Computed values

1. dehydrated a-SiO2 (1.4 free OH nm⁻², strained and exposed Si), reaction [C4H9S]* + Ru(tmm)(CO)3 → [C4H9S]Ru(tmm)(CO)2* + CO (Ru(tmm)(CO)3 = tricarbonyl(trimethylenemethane)ruthenium) at a full inhibitor layer of butanethiol (bound by BuSH → C4H9S* + H*; 0.7 per nm²), 1.45 nm² cell: r2SCAN+rVV10 (remark: an unconfirmed saddle; one patch of a glass that a learned potential made; the slab has a lower form) d_TS(Ru–S), reacting atoms 3.15 Å, d_TS(Ru–C), reacting atoms 2.73 Å